Calculated properties

formula  system  method  remark  result
oxygen vacancy occupied by one hydrogen atom in amorphous InGaZnO₄ (quench rate 270 K/ps)  mean over 3 sites with 2 In + 1 Ga + 1 Zn around the site  HSE  a learned potential made the glass; not checked against measurements; the RPA puts such levels lower in energy; leaves out sites that trap nothing; some of its traps are shallow in r2SCAN, and may ionise in a larger cell  E_CBM - E(-1/+1) -0.73 eV; E_CBM − ε(+1/-1), with any energy-lowering hop made in each charge state -0.79 eV
nitrogen substituting for oxygen in amorphous indium gallium zinc oxide (In:Ga:Zn = 2:1:2)  at an O site originally bonded to Ga at 1.90 Å, In at 2.04 Å, In at 2.11 Å  DD-PBE0  a learned potential made the glass; not checked against measurements, and a related check on crystals missed; one site in one model  E_CBM - E(-1/+1) 1.31 eV; E(-1/+1) - E_VBM 1.76 eV
N on O's site in amorphous In-Ga-Zn oxide (In:Ga:Zn = 10:1:1)  at an O site originally bonded to In at 2.09 Å, In at 2.15 Å, In at 2.26 Å, In at 2.42 Å  HISS  a learned potential made the glass; not checked against measurements, and a related check on crystals missed; a single hole may be bound too weakly; one site in one model; includes a lasting rearrangement of the glass  donor ionization energy (0/+1) 0.52 eV; E(0/+1) - E_VBM 2.46 eV
nitrogen substituting for oxygen in amorphous indium gallium zinc oxide (In:Ga:Zn = 2:1:1)  mean over sites  DD-PBE0  a learned potential made the glass; not checked against measurements, and a related check on crystals missed  E_CBM - E(-1/+1) 1.12 eV; E(-1/+1) - E_VBM 2.06 eV
N on O's site in amorphous In-Ga-Zn oxide (In:Ga:Zn = 1:3:2)  at an O site originally bonded to Ga at 1.86 Å, Ga at 1.87 Å, Ga at 2.19 Å, In at 2.30 Å  DD-PBE0  a learned potential made the glass; not checked against measurements, and a related check on crystals missed; one site in one model; includes a lasting rearrangement of the glass  E_CBM - E(-1/+1) 1.54 eV; E(-1/+1) - E_VBM 2.36 eV
V_O defect in amorphous In-Ga oxide, In/Ga = 3/1  mean over samples  HSE  a learned potential made the glass; not checked against measurements; the RPA puts such levels lower in energy; some of its traps are shallow in r2SCAN, and may ionise in a larger cell  CTL (+2/0) depth from the CBM, most stable site at each charge -0.51 eV
O_i in a-In-Ga-Zn-O (In:Ga:Zn = 3:1:1)  at a site where it rests at charge 0 as a peroxide ion, with O bonded to Ga at 1.95 Å, Zn at 2.14 Å, In at 2.30 Å, and O bonded to Zn at 2.09 Å, In at 2.26 Å, In at 2.43 Å  HISS  a learned potential made the glass; not checked against measurements, and a related check on crystals missed; a single hole may be bound too weakly; one site in one model; includes a lasting rearrangement of the glass  E_CBM - E(-1/0) 0.96 eV; E_CBM - E(-2/-1) 1.60 eV; acceptor ionization energy (-1/0) 2.16 eV; E(-2/-1) - E_VBM 1.52 eV
defect of charge +2 consisting of holes self-trapped as a peroxide in non-crystalline In₂O₃  on atoms within a few Å of an O site at the top of the valence band, originally bonded to In at 2.06 Å, In at 2.15 Å, In at 2.17 Å  HSE  a learned potential made the glass; not checked against measurements, and a related check on crystals missed; one site in one model  E_CBM - E(0/+2) 0.91 eV; E(0/+2) - E_VBM 1.02 eV